Simulation summary

At the GGA-PBEsol level, Al2In2PAsSb2 (space group Cm) (-1% uniaxial strain along [100]) (remark: without LO-TO splitting) shows a highest zone-center phonon frequency of 353 cm-1.

According to GGA-PBEsol, monoclinic Ba2N2Br (space group C2/c) (under uniaxial strain of -2.4% in the [100] direction, other dimensions fixed) (remark: without LO-TO splitting) has a highest zone-center phonon frequency of 1318 cm-1.

At the MACE-MPA-0 (machine-learned potential) level, Zr2V3Ir (space group R-3m) (remark: without LO-TO splitting) shows a highest zone-center phonon frequency of 218 cm-1.

At the GGA-PBEsol level, tetragonal CaAg5Ga (space group I-4m2) (remark: without LO-TO splitting) shows a highest zone-center phonon frequency of 204 cm-1.

According to GGA-PBEsol, In5AlN6 (space group R3) (remark: without LO-TO splitting) has a highest zone-center phonon frequency of 619 cm-1.

According to r²SCAN, tetragonal OsIn3 (space group P4_2/mnm) (remark: without LO-TO splitting) has a highest zone-center phonon frequency of 232 cm-1.

At the r²SCAN+D3(BJ) level, In2Ga6Se7S (space group P3m1) (+0.5% biaxial strain in the (0001) plane) (remark: without LO-TO splitting) shows a highest zone-center phonon frequency of 316 cm-1.

At the rigid-ion Morse (force field) level, rhombohedral NiSiO3 (space group R-3) (remark: without LO-TO splitting) shows a highest zone-center phonon frequency of 925 cm-1.